First-principles data

Compound  Symmetry  Case  Functional  Remark  Result
hafnon (HfSiO<sub>4</sub>)  -  nearest-neighbor B<sub>Si</sub>–F<sub>O</sub> pair, charge +1, spin 1/2, about Cs symmetry, nucleus: O with 1 B at 1.35 Å and 2 Hf at 2.19 to 2.31 Å, 2.41 Å from the atom with the most spin, mean of 2 alike  DD-PBE0 on HSE06 geometries  -  a<sub>iso</sub>(¹⁷O) -4.65 MHz; anisotropic ¹⁷O hyperfine coupling constant b (A∥ = a + 2b) -11.8 MHz; ¹⁷O nuclear quadrupole coupling e²Qq/h -3.47 MHz; net unpaired spin inside the atomic Voronoi polyhedron 0.065 electrons
hydroxylated β-Ga<sub>2</sub>O<sub>3</sub>(010) surface with 5.8 terminal and 5.8 bridging OH groups per nm²  -  O atom (in C2F3O2; bonded to C, and to Ga of the surface; one of 2 alike) of the adsorbed product of the step OH* + CF3COOH → O2CCF3* + H2O, surface coverage 0.73 nm⁻²  PBEsol ΔSCF on r2SCAN+rVV10 geometries  not checked against measurements; the product may have lower forms  O 1s BE shift (reference: O attached to C in CF<sub>3</sub>COOH vapor) -2.01 eV
the reaction NiCp(NO)* → Ni(Cp)* + NO* on Si-terminated NiSi2(111) precovered with 7.8 H per nm²  -  1.15 nm² cell  harmonic transition-state theory on RPBE//rev-vdW-DF2  the layer rearranges into a higher form than its reference, and a lower one may exist; may be too fast, as any rise to the separated fragments isn't counted; the reactant is unbound in this method, so this means little  log₁₀ of the forward rate constant k<sub>f</sub> (s⁻¹) at 200 °C 6.6; log₁₀ of the forward rate constant k<sub>f</sub> (s⁻¹) at 300 °C 7.6; log₁₀ of the forward rate constant k<sub>f</sub> (s⁻¹) at 400 °C 8.4
borophosphosilicate glass with three B and two P to 14 Si (modelled as Si28B6P4O75)  -  reaction P-O + HCl → P-Cl + H-O of one molecule with one P-O bond, at one 1.56 Å bond picked for a low transition state, with the attacked P bonded to 4 O, and the leaving O to 1 P and 1 Si at an angle of 134° to the bond, at the transition state  r2SCAN+rVV10  the glass is a bond-switching model; other bonds change too; the highest of 2 saddles  imaginary frequency (rest of the glass fixed) 410 1/cm; distance between the attacked P and the leaving O 2.28 angstrom; separation between the P under attack and the incoming molecule's Cl 1.98 angstrom; Cl(molecule)–H(transferred) distance 3.03 angstrom; d(O_leaving–H_transferred) 1.36 angstrom
adlayer of iPr-amd on Al/Cu-terminated θ-CuAl2(101)  -  1.88 nm² cell, iPr-amd: N,N'-diisopropylacetamidinate  optB88-vdW//rev-vdW-DF2  not checked against measurements; the surface itself rearranges; at best metastable in rev-vdW-DF2; may be far too high, as forms that rebuild the surface were set aside  adlayer energy of formation normalized per adsorbate, 2.7 adsorbates per nm², reference gases CH<sub>4</sub>, NH<sub>3</sub> and H<sub>2</sub> 6.31 eV
formation of CoCl* and Cl* from CoCl<sub>2</sub>* on the Co/Si-terminated CoSi(100) slab with CH<sub>3</sub> preadsorbed at a surface density of 6.8 nm⁻²  -  in-plane cell area 1.17 nm²  rev-vdW-DF2  this method puts whole depositions too far uphill; the layer rearranges into a higher form than its reference, and a lower one may exist  ΔE of reaction with adsorbates at infinite separation -0.21 eV
Si  #227  Zr interstitial at the interstitial-type Frank partial dislocation, Burgers vector 1/3⟨111⟩, line along ⟨110⟩, fault plane (111), core structure: 5/7 ring, with every atom fourfold, one defect per 15.4 Å of line  r²SCAN  -  shortest bond length of Zr at the dislocation core in the 0 charge state 2.56 angstrom; Löwdin charge on Zr at the dislocation core in charge state 0 0.38 e; distance of the lowest-energy site from the dislocation core centre, charge state 0 2.1 angstrom; excess Voronoi volume, in the undecorated dislocation core, of the lowest-energy site for defect charge 0 5.1 %
ligand-exchange pathway from BBr<sub>3</sub> + TiCl<sub>4</sub> to BBr<sub>2</sub>Cl + TiBrCl<sub>3</sub> in the gas phase  -  -  ωB97X-D3(BJ)  -  ΔS of reaction at 1 bar and 298 K 19.2 J/(mol K); ZPE contribution to the enthalpy of reaction 0.5 kJ mol⁻¹
WC  P-6m2  Bi on C's site  PBEsol on r2SCAN geometries  not checked against measurements  solution energy of Bi relative to bulk Bi and diamond 11.45 eV
α-cristobalite SiO2(101) with 4.9 single silanols per nm²  -  band of the antisymmetric Ir-C stretch of CH bonded to two C and Ir (mixed with the skeletal bend at CH bonded to two C and Ir; one mode per cell) at the reacting site after the step O-H* + Ir(MeCp)(chd) → O-Ir(chd)* + MeCpH (chd = 1,3-cyclohexadiene), 1.6 nm² cell  r2SCAN+rVV10  such values missed their lab check in r2SCAN+rVV10; the product may have lower forms  harmonic frequency 470 1/cm; harmonic band position after H → D exchange 440 1/cm
monoclinic HfO<sub>2</sub>  #14  nearest-neighbor C<sub>O</sub>–Mg<sub>Hf</sub> pair, charge +1, spin 1/2, on the O site with 3 Hf at a mean 2.08 Å, about C1 symmetry, nucleus: O with 1 C at 1.41 Å, 2 Hf at 2.22 to 2.42 Å and 1 Mg at 2.34 Å, 1.41 Å from the atom with the most spin  r2SCAN on HSE06 geometries  -  ¹⁷O nuclear quadrupole coupling e²Qq/h -7.77 MHz; net unpaired spin inside the atomic Voronoi polyhedron 0.114 electrons
α-Al<sub>2</sub>O<sub>3</sub>  #167  nearest-neighbor Ca<sub>Al</sub>–V<sub>Al</sub> pair, charge -3, spin 1/2, about C1 symmetry, nucleus: Al with 6 O at 1.82 to 1.97 Å, 3.86 Å from the atom with the most spin  PBEsol on HSE06 geometries  the sign means little, as η is near 1  ²⁷Al quadrupolar coupling constant -2.39 MHz
Ti2N  P42/mnm  B trapped at a vacancy of Ti, B next to 1 N, including the vacancy's formation, B taken from α-rhombohedral B, removed Ti referred to the pure element  PBEsol on rescaled r2SCAN geometries  not checked against measurements  dissolution energy neglecting zero-point vibrations 4.21 eV
pristine Al(111)  -  C atom (bonded to H and 2 C; one of 2 alike) of intact adsorbed CoCp(CO)2, surface coverage 0.91 nm⁻²  PBEsol ΔSCF on r2SCAN+rVV10 geometries  its lab check passed, but had no case like this; partly dissociated, with a bond stretched by over 18%  binding energy of the C 1s photoemission line (zero at the Fermi level, calibrated using one measured line) 283.89 eV
rutile TiO2 with 1 B for Ti and 1 Ta for Ti in 16 formula units  -  lowest arrangement found, stress-free, space group P1, the ideal rutile cell's axes a ≤ b  PBEsol  the same calculation in PBEsol on the r2SCAN+rVV10 structure missed its lab check; the rutile cell can't hold a distortion that may lower it  ε<sub>∞</sub> along a 6.64; electronic dielectric constant ε<sub>∞</sub> along b 6.72; optical dielectric constant along the c axis 7.84
CH<sub>3</sub>OH* dissociation into CH<sub>3</sub>* and OH* on Ir(211) with 1.8 preadsorbed CH<sub>2</sub>CHCH<sub>2</sub> per nm²  -  in-plane cell area 1.09 nm²  harmonic transition-state theory on optB88-vdW//rev-vdW-DF2  the same calculation in rev-vdW-DF2 missed its lab check on clean surfaces' barriers  log₁₀ of the forward rate constant k<sub>f</sub> (s⁻¹) at 200 °C -1.4; log₁₀ of the forward rate constant k<sub>f</sub> (s⁻¹) at 300 °C 1.1; log₁₀ of the forward rate constant k<sub>f</sub> (s⁻¹) at 400 °C 2.9; log10(k<sub>rev</sub>/s⁻¹) at 300 °C, per site at unit coverages -8.5; log10 of the unblocked reaction probability per gas-surface encounter at 300 °C (no blocking by the layer) -8.8
amorphous In-Ga-O with In:Ga = 2:1  -  O atom (bonded to 5 In at 2.16 to 2.60 Å), defect-free, melt-quenched sample 3  HSE06 on r2SCAN geometries  such values missed their lab check; a learned potential made the glass  ¹⁷O quadrupole coupling constant (C_Q) 2.01 MHz
the reaction Rh(CH2CHCH2)(CO)2* → Rh(CH2CHCH)(CO)2* + H* on Rh(211) precovered with 1.9 CH2CHCH2 per nm²  -  1.07 nm² cell  harmonic transition-state theory on optB88-vdW//rev-vdW-DF2  the same calculation in rev-vdW-DF2 missed its lab check on clean surfaces' barriers; may be too fast, as any rise to the separated fragments isn't counted  log10 of the unblocked reaction probability per gas-surface encounter at 300 °C (no blocking by the layer) 0.0
clean Ru(0001) + 4.0 Cl/nm²  -  recoil ejection of RuCl from the surface, kick along the outward normal to the group fragment of 1 Ru and 1 Cl as a whole with ligands that it shared with its neighbours, which has 9 Ru-Ru and 2 Cl-Ru bonds to the surface and whose Ru lies 1.95 Å below the highest atom, 0.76 nm² cell at 0 K  r2SCAN molecular dynamics  not checked against measurements  outward kinetic energy left to the fragment of 1 Ru and 1 Cl once it has escaped (estimated after a recoil of 9.425 eV) 0.31 eV; outward kinetic energy left to the fragment of 1 Ru and 1 Cl once it has escaped (estimated after a recoil of 12.53 eV) 3.53 eV
amorphous Ga-Zn-O with Ga:Zn = 1:5  -  O atom (neighbours Ga at 1.83 Å (which has 4 O), Zn at 1.92 Å (4 O), Zn at 2.03 Å (4 O), Zn at 2.14 Å (3 O); 2.46 Å from the defect) at an O vacancy (charge 0; the missing O was bonded to 1 Ga and 2 Zn; nearest metals Zn at 1.6 Å, Zn at 1.6 Å, Ga at 2.4 Å, Zn at 2.7 Å and Zn at 2.8 Å)  r2SCAN with a full core hole  such values missed their lab check; a learned potential made the glass  chemical shift of the O K absorption edge onset vs. the same atom with the defect absent -0.31 eV; O K-edge absorption centroid shift relative to the same atom without the defect -0.16 eV
clean GaAs(110)  -  etch step (*As)2(*AsH)GaBr → the surface without it + GaBr(g) (GaBr leaving; once the site has reacted with 1 HBr), simulation cell of 1.35 nm²  rev-vdW-DF2//r2SCAN+rVV10  not checked against measurements; it's only for a move to another site  reaction energy, products adsorbed (before desorption) 1.26 eV
O-site N near the a-Al<sub>2</sub>O<sub>3</sub>/a-InGaZn<sub>4</sub>O<sub>7</sub> interface  -  z = 6.4 Å into a-InGaZn<sub>4</sub>O<sub>7</sub> (z = 0 at interface 1), bonding neighbors: 1 Ga, 1 In, 2 Zn  HSE06  one site in one model; a metastable level; includes a wider rearrangement of the stack; not converged with the cell's size; this method missed its lab check; includes rebonding  1D configuration coordinate offset ΔQ, charge states +4/+3 19.0 amu^½ Å
hydroxyl-covered m-ZrO<sub>2</sub>(-111) bearing 4.5 bridging OH/nm²  -  ordered monolayer of the silanetriol C4H12O3Si (O-H* + R-Si(OH)3 → O-Si(OH)2R* + H2O, R = butyl), 1-molecule cell, 2.25 molecules/nm²  r2SCAN+rVV10 on rev-vdW-DF2 geometries  not checked against measurements; the silanes aren't cross-linked; protons moved, so the layer isn't quite the equation's product; includes a rearrangement of the surface  average reaction energy per adsorbate (uncoated surface and gas as reference, negative = favourable) -1.86 eV
wurtzite GaN  P63mc  In on Ga's site next to Mg on Ga's site, charge 0, spin 1/2, about C1 symmetry, nucleus: N with 2 Ga at 1.89 Å, 1 Mg at 2.03 Å and 1 In at 2.07 Å, 3.24 Å from the atom with the most spin  r2SCAN on HSE06 geometries  may not be the lowest state of this charge; the cell is far too small for this state; sensitive to the k-mesh  ¹⁴N NQCC -1.87 MHz; net unpaired spin inside the atomic Voronoi polyhedron 0.032 electrons
perovskite KTaO3 with 6 Nb for Ta in 8 formula units  -  one quasi-random cell, stress-free, space group Cm  HSE06 on r2SCAN+rVV10 geometries  not checked against measurements; one mode may be slightly unstable  calculated energy gap 3.47 eV
a-SiBCN (8 at.% H, Si<sub>28</sub>B<sub>24</sub>N<sub>54</sub>C<sub>8</sub>H<sub>10</sub> supercell)  -  reaction B-C + CH3OH → B-OCH3 + H-C of one molecule with one B-C bond, lowest value found among bonds of this type  rev-vdW-DF2 on r2SCAN+rVV10 geometries  barely checked against measurements; the glass is a bond-switching model; this glass's gap and easiest reactions may be those of defects; probably about 0.2 eV too low, to judge by coupled cluster on molecules; the molecule may have easier ways to react  saddle-point energy (isolated molecule + pristine glass taken as zero) 0.89 eV
CdI2-type HfS<sub>2</sub>  -  point defect I<sub>S</sub>, chemical potentials referenced to the elemental phases  HSE06  not checked against measurements  formation energy for E<sub>F</sub> in the middle of the band gap 0.67 eV; lowest-formation-energy charge state at midgap 1 e; formation energy at the VBM for charge state +1 -0.26 eV; formation energy at the VBM for charge state 0 1.46 eV
hydroxylated wurtzite ZnO(0001), with 5.6 bridging OH per nm²  -  surface O atom (bonded to H and Zn, and to Zn of the adsorbate; 0.6 Å above the adsorbate-free surface's top heavy atom) beside the adsorbed product of the step O-ZnEt* + N2O → O-Zn(OEt)* + N2 (earlier: ZnEt2 binds at O-H and loses Et as C2H6), coverage 0.92 per nm²  PBEsol ΔSCF on r2SCAN+rVV10 geometries  its lab check passed, but had no case like this; the slab has an unscreened polarization field; the slab's own field lowers the top's lines by roughly 0.2 eV against the substrate's; the product may have lower forms  E<sub>B</sub>(O 1s) (adsorbate-free surface E<sub>vac</sub> = 0, calibrated to one experimental line) 534.86 eV; O 1s binding energy shift relative to the substrate peak 1.33 eV
non-crystalline In–Ga–Zn oxide with [In]:[Ga]:[Zn] = 2:1:3  -  Zn atom (bonded to 4 O; 2.61 Å from the defect) (the higher in coupling of 2 such) at an O vacancy holding two H (charge +2; as one H on metal and a hydroxyl; the missing O was bonded to 3 In and 1 Zn; nearest metals In at 2.0 Å, Zn at 2.3 Å, In at 2.4 Å, In at 2.8 Å and Zn at 2.8 Å)  HSE06 on r2SCAN geometries  such values missed their lab check; a learned potential made the glass; the sign means little, as η is near 1  electric quadrupole interaction constant C_Q(⁶⁷Zn) -30.8 MHz
hydroxyl-covered (111) facet of bixbyite-structured Y<sub>2</sub>O<sub>3</sub> carrying 3.1 bridged OH groups per square nanometer, after taking up 0.5 HCl per square nanometer  -  removal of one surface atom as H2O(g), surface area of 1.94 nm² per cell  HSE06//r2SCAN+rVV10  not checked against measurements; an upper bound  E<sub>rem</sub>, lowest value among the sites found, any ligands sourced from the surface 1.89 eV
non-crystalline In–Ga–Zn oxide with [In]:[Ga]:[Zn] = 3:1:1  -  In atom (neighbours O at 2.08, 2.12, 2.14, 2.15 and 2.22 Å; nearest metal Zn at 3.27 Å; 2.44 Å from the defect) at an O vacancy (charge +2; the missing O was bonded to 3 In; nearest metals In at 2.4 Å, In at 2.5 Å, In at 3.0 Å, Zn at 3.1 Å and In at 3.2 Å)  HSE06 ΔSCF on r2SCAN geometries  not checked against measurements; a learned potential made the glass; without the cell's charged background, about 0.2 eV higher per unit of positive charge  indium 3d core-level binding energy minus its mean value in the film without defects 0.40 eV
aqueous oxidation of the Ge-H bond of GeH3-H by peracetic acid with HF  -  3 additional explicit water molecules, 1 M preassociated etchant, single-step oxidation  ωB97M-V/SMD//B3LYP-D4  this method missed its lab check  E<sub>el</sub>(reactant complex) − E<sub>el</sub>(separated reactants) -14.3 kJ mol⁻¹; electronic energy ΔE of the product complex referenced to the free reactants -421.8 kJ mol⁻¹